Computed values

[r2SCAN meta-GGA] Sn8Co (P-62m, hexagonal): total magnetic moment per atom = 0.0 Bohr magnetons per atom
[r2SCAN meta-GGA] Sn6Co4Gd (I-42m, tetragonal): total magnetic moment per atom = 0.8 Bohr magnetons per atom
[r2SCAN meta-GGA] TcNd3O7 (Amm2, orthorhombic): density ρ = 6.84 g/cm³
[r2SCAN meta-GGA] CoY3O6 (Cmc21, orthorhombic), (1 1 0) surface: γ_surf = 1.1 J m-2
[r²SCANh] gamma-copper(I) iodide (F-43m, cubic): total magnetic moment per atom = 0.0 Bohr magnetons per atom
[HSE06 hybrid DFT] CdCu2SiTeS3 (Cm, monoclinic): calculated band gap E_g = 1.7 eV
[r²SCAN+rVV10] Ga2Cu2Te3S (C2, monoclinic), (2 1 0) surface: γ_surf = 0.6 J m-2
[PBEsol+DMFT at 600 K] Mn2Nd2BaO7 (I4/mmm, tetragonal), double counting: following, bands: pbesol, kelvin: 600 (remark: 4f levels left out): percentage of magnetic-ion-derived states at the poorer edge of the DMFT gap E_g, reported as 0 if E_g is zero or set by a wide band = 0.00 %
[r²SCAN+rVV10] In2SbP (I-42d): cell volume per atom = 30 A^3/atom
[r2SCAN meta-GGA] hexagonal magnesium diboride, (0001) surface: workfunction = 3.6 eV
[r2SCAN meta-GGA] Ruddlesden-Popper Sr3Fe2O6 (I4/mmm), (001) surface: VBM depth below vacuum = 3.7 eV
[derived from the RPA on the volume (on r²SCAN's orbitals)] Ag2BaSiTe4 (I-42m, tetragonal): mass density ρ within the random phase approximation (RPA) = 5.85 g/cm³
[r²SCAN+rVV10] YNa2KBr6 (R3, rhombohedral): bulk modulus = 19 GPa
[HSE06 hybrid DFT] KC3O5N4H (P-1, triclinic): calculated lowest direct bandgap = 3.84 eV
[r2SCAN meta-GGA] ReNi (P4/mmm), (102) surface, no spin: workfunction = 5.0 eV
[r2SCAN meta-GGA] ordered Sr0.5Ca0.5H2 (Pnma, orthorhombic): cell volume per atom = 13 A^3/atom